Q: What does r²SCAN give for KRbCd2Ir2Cl12 (C2) (-1% uniaxial strain along [100]) (remark: doubtful)?
A: The reciprocal of the direction-averaged inverse hole effective mass is 2.976 m0.

Q: What does GGA-PBEsol give for V3Co7 (C2/m) (+1% biaxial strain in the (100) plane)?
A: The DOS near EF (about ±0.2 eV) is 0.986 states/eV per atom, the ΔE vs. the undeformed cell is 3.216 meV per atom and the mean in-plane stress σ∥ (positive = tensile) is 4.801 GPa.